Q: What does PBE+D3 give for a (11-20) slab of InAlAsSb (#160) (4.3 Å thick film) (remark: doubtful: it includes the strain energy of another functional's geometry)?
A: The specific surface energy is 0.59 J m-2.

Q: What does EAM (force field) give for a (11-20) slab of PdAu (#166) (7.0 Å thick film)?
A: The specific surface energy is 1.43 J m-2.

Task: estimate the PET-OMat-S (machine-learned potential) result for a (11-20) slab of FePd (#166) (8.2 Å thick film).
Answer: specific surface energy 1.74 J m-2

Task: estimate the PW91 result for the (11-20) surface of InAlSb2 (R3m) (9.0 Å film) (remark: doubtful: it includes the strain energy of another functional's geometry).
Answer: specific surface energy 0.42 J m-2

Q: What does PBEsol give for a (11-20) slab of BiP (#160) (10.2 Å thick film)?
A: The specific surface energy is 0.57 J m-2.

Task: estimate the PBE result for the (100) surface of Pb6S5Se (C2/m) (6.4 Å film).
Answer: specific surface energy 0.48 J m-2

Q: What does PBE+D3 give for the (001) surface of In2PAs (P213) (11.1 Å film) (remark: doubtful: it includes the strain energy of another functional's geometry)?
A: The specific surface energy is 0.62 J m-2.

Q: What does r2SCAN give for a (11-20) slab of Ni2AsBi (#187) (3.8 Å thick film)?
A: The specific surface energy is 0.48 J m-2.

Q: What does PBEsol give for a (11-20) slab of BAlN2 (#156) (8.6 Å thick film)?
A: The specific surface energy is 1.02 J m-2.

Q: What does PET-OMAD-S (machine-learned potential) give for the (010) surface of GeSiO4 (Pc) (10.2 Å film)?
A: The specific surface energy is 1.28 J m-2.

Task: estimate the PBEsol result for a (100) slab of Nb3CN2 (#12) (14.1 Å thick film).
Answer: specific surface energy 3.09 J m-2

Task: estimate the Buckingham (force field) result for the (001) surface of TiO2 (Pnma) (9.0 Å film).
Answer: specific surface energy 0.73 J m-2
As measured, TiO2 (rutile, P42/mnm) has a mean surface energy of 2.2 J/m² (surface enthalpy).

Q: What does PBEsol give for a (100) slab of rammelsbergite (NiAs2) (#58) (7.1 Å thick film)?
A: The specific surface energy is 1.48 J m-2.

Task: estimate the PBEsol result for a (11-20) slab of PtCdAl4 (#166) (8.5 Å thick film).
Answer: specific surface energy 1.17 J m-2

Task: estimate the PBE result for the (100) surface of Mg5Se2Te3 (C2/m) (13.7 Å film).
Answer: specific surface energy 0.33 J m-2

Q: What does optB88-vdW give for a (11-20) slab of SnGe2Se2Te (#156) (8.3 Å thick film) (remark: doubtful: it includes the strain energy of another functional's geometry)?
A: The specific surface energy is 0.37 J m-2.

Task: estimate the RPBE result for a (0001) slab of corundum-type Ti2O3 (#167) (9.3 Å thick film).
Answer: specific surface energy 1.39 J m-2

Q: What does PBE give for the (010) surface of Al2CO (Ima2) (7.8 Å film)?
A: The specific surface energy is 1.30 J m-2.

Task: estimate the r²SCAN+rVV10 result for a (001) slab of NiSb2 (#58) (9.7 Å thick film) (remark: doubtful: it includes the strain energy of another functional's geometry).
Answer: specific surface energy 1.11 J m-2

Q: What does MACE-MPA-0 (machine-learned potential) give for a (110) slab of stishovite (SiO2) (#136) (5.9 Å thick film)?
A: The specific surface energy is 0.76 J m-2.
Measurements on SiO2 (amorphous) find a mean surface energy of 0.259 J/m² (296 K, heat of solution).

Task: estimate the PET-OMat-S (machine-learned potential) result for a (001) slab of rocksalt BaSe (16.4 Å thick film).
Answer: specific surface energy 0.29 J m-2

Task: estimate the PBE+D3(BJ) result for the (010) surface of MgZnO2 (Pmmn) (8.5 Å film) (remark: doubtful: it includes the strain energy of another functional's geometry).
Answer: specific surface energy 1.13 J m-2

Q: What does PET-OMat-S (machine-learned potential) give for the (11-20) surface of InAlO3 (R3c) (10.3 Å film)?
A: The specific surface energy is 1.18 J m-2.

Q: What does PET-OMat-S (machine-learned potential) give for a (010) slab of ZrCoH3 (#63) (20.6 Å thick film)?
A: The specific surface energy is 1.83 J m-2.